orthorhombic CuOScTe (Pmm2); PBEsol; cell parameter a 3.859 Å; lattice parameter b 4.070 Å; lattice parameter c 4.508 Å
tetragonal InN3ScY (I4mm), C at the N position (C_N) (next to 4 In, 1 Sc and 1 Y), 1 of 15 replaced; r2SCAN+D3(BJ); ΔE_sub 3.4 eV
monoclinic BeCd4Se2Te3 (Cm), (010)-oriented surface, 6.5 Å thick; PBEsol; valence band maximum below the vacuum level 5.5 eV
rhombohedral Li2NbO6Ta (R3), neutral Ta vacancy defect (Vac_Ta), 40-site supercell; PBEsol; total spin magnetic moment of the cell 5 μB; maximum local spin moment 0.599 μB
tetragonal As2Co2Cs (I4/mmm), Cu at the Co position (Cu_Co), 1 of 10 replaced; r²SCAN; density of states N(E) averaged over approximately EF ± 0.4 eV 0.596 states/eV per atom
rocksalt lead selenide, (110)-oriented surface, 6.6 Å thick; r2SCAN+rVV10; γ_surf 0.7 J/m²
V2MnFe (P4/mmm), (110) surface, 4.0 Å film; BLYP (remark: doubtful); work function 3.8 eV
monoclinic BiSb3Te6 (Pm), 2D slab, number of layers: 2; LDA; me* 0.08 m₀